Crystal  Symmetry  System  Functional  Remark  Result  experiment
La2Ir2Ga  No. 15  -  r²SCAN  -  net magnetization 0.00 μB per atom  -
SrCu2GeS4  No. 154  -  an optimally tuned hybrid (PBE-based, with a spin-orbit correction)  -  calculated energy difference ΔEg between the smallest direct and fundamental band gaps using the optimally tuned (OT) hybrid 0.06 eV  -
Mg3Hg12FeS16(001) surface  No. 217  -  r2SCAN+rVV10  -  E_surf 0.67 J/m2  -
Y3BiO6  R-3  interstitial Pd  the study of a defect (r2SCAN, against HSE06's band edges)  -  formation energy of the defect with the Fermi level at mid-gap, under growth conditions that favour it 2.46 eV; midgap interstitial formation energy E_form relative to the elemental phase 2.46 eV  -
InSbSe(100) surface  No. 12  -  r2SCAN+rVV10  -  VBM depth below vacuum 5.35 eV  -
KGe2N3  No. 36  O atom occupying a N lattice site  a hydrogen-like model (on r2SCAN's band mass)  a hydrogen-like estimate  deepest defect transition level measured from the nearer of the VBM and CBM (HSE06) 0.04 eV; EC − ED of the dopant (HSE06) 0.04 eV  -
ZrPdSb(013) surface  No. 62  -  r²SCAN  -  E_surf 1.23 J/m2  -
Cs4Au(010) surface  No. 65  -  r2SCAN+rVV10  -  E_surf 0.14 J/m2  -
Ta4Ni2C  Fd-3m  (211) surface, no spin  r²SCAN  -  E_surf 3.11 J/m2  -
Sr24ZnIr7O48  No. 2  -  r²SCAN  -  ΔHf -2.26 eV per atom  -
Nb5SiB2 T2 phase  -  -  r²SCAN  -  net magnetization 0.00 μB per atom  -
Ca7BeZr12O32  No. 8  -  r²SCAN  -  shear modulus μ 42 GPa; modulus of elasticity 112 GPa  -
LiSb3O4I2  Amm2  -  r2SCAN+rVV10  -  net magnetization 0.00 μB per atom  -
Tl2ZrTe3  No. 12  -  r2SCAN+rVV10  -  ΔHf -0.71 eV per atom  -
wurtz-stannite Cu2MgSiS4  -  C interstitial defect  the study of a defect (r2SCAN, against HSE06's band edges)  -  formation energy of the defect with the Fermi level at mid-gap, under growth conditions that favour it 3.59 eV; midgap interstitial formation energy E_form relative to the elemental phase 3.59 eV  -
VFe14Ge  No. 65  -  r²SCAN  -  net magnetization 2.12 μB per atom  -
Li2Ba3In5  No. 127  -  RPBE  -  ΔE_N (RPBE) -0.08 eV  -
CsBeAsO4(110) surface  No. 33  -  r²SCAN  -  VBM depth below vacuum 5.52 eV  -
ordered Ba0.75Sr0.25O  No. 221  -  G0W0@r2SCAN  -  offset of the lowest direct bandgap above the fundamental bandgap in one-shot GW before excitonic corrections 0.00 eV  -
Hf6N  P-31m  (2-1-11) surface  r²SCAN  -  hydrogen adsorption energy calculated with the r²SCAN functional -1.33 eV; chlorine adsorption energy calculated with the r²SCAN functional -3.03 eV; hydrogen adsorption energy minus chlorine adsorption energy with the r2SCAN meta-GGA functional 1.70 eV  -
ZrV2  No. 194  -  r²SCAN  -  net magnetization 0.34 μB per atom  -
Zr2CuSi2(112) surface  No. 12  -  r2SCAN+rVV10  -  work function φ 4.37 eV  -
Rb2AgNbSe4  No. 70  -  an optimally tuned hybrid (PBE-based, with a spin-orbit correction)  -  calculated energy difference ΔEg between the smallest direct and fundamental band gaps using the optimally tuned (OT) hybrid 0.04 eV  -
Ag2S (silver(I) sulfide)  No. 63  -  HSE06  -  calculated E_gap 1.86 eV  Ag2S (P21/c): band gap 0.9 eV (300 K)